Compound & Space group & System & Theory & net reaction energy per atom removed [eV] \\
\hline
solid ZnO & P63mc & etch reaction ZnO(s) + 2 HCl(g) + NH3(g) → ZnCl2(NH3)(g) + H2O(g) & r2SCAN+rVV10 & -0.86 \\